Calculated properties

crystal; symmetry; theory; calculated band gap [eV]
PbCl2-type ThS2; Pnma; HSEsol; 1.5